formula	space group	functional	result
InGa3O6	#2	HSE06 hybrid DFT	electronic dielectric constant 3.63; wavenumber of the lowest optical phonon at the Γ point 86 cm^-1; highest zone-centre vibrational frequency including the LO shift 789 cm^-1
YNbO2(TeO3)2	#64	HSE06 hybrid DFT	theoretical minimum direct energy gap 4.09 eV; theoretical band gap with SOC 3.99 eV